We ran AM05+SOC on cubic VCu3 [Pm-3m, No. 221] and found that its net spin moment is 0.75 μB/atom.
We ran LDA on orthorhombic Ca2CoNiIn4 [Amm2, No. 38] (on the lattice of Ca2NiAuIn4) and found that its net spin moment is 0.06 μB/atom.
We ran r2SCAN on cubic HfFe4Pd [F-43m, No. 216] and found that its net spin moment is 1.59 μB/atom.
When orthorhombic CrAs2 (chromium diarsenide) [Pnnm, No. 58] is calculated with PBEsol+SOC (remark: not the ground state), the net spin moment is 0.67 μB/atom.
When Sr2LaRuO6 [P-1] is calculated with B3PW91 (remark: not the ground state), the net spin moment is 0.30 μB/atom.
When hexagonal EuSi2 (europium disilicide) [P6/mmm, No. 191] is calculated with M06-SX (remark: not the ground state), the net spin moment is 2.33 μB/atom.
We ran PBEsol on monoclinic BaCuAuF6 [C2, No. 5] and found that its net spin moment is 0.00 μB/atom.
We ran LDA on trigonal Mn8SeTe7 [P3m1, No. 156] (on the lattice of Zn8SeTe7) and found that its net spin moment is 2.43 μB/atom.